tetragonal MgZn$_3$Se$_4$ (magnesium zinc selenide) in I-42m, #121 by r²SCAN+rVV10 → G-modulus 25 GPa, E 67 GPa
hexagonal HfTeSe in P6$_3$mc, #186 by r²SCAN+rVV10 → G-modulus 17 GPa, E 43 GPa
cubic LiZrIrSn intermetallic in F-43m, #216 by r²SCAN+rVV10 → G-modulus 81 GPa, E 207 GPa
Li2PdH4 in Cmce by r²SCAN → G-modulus 26 GPa, E 67 GPa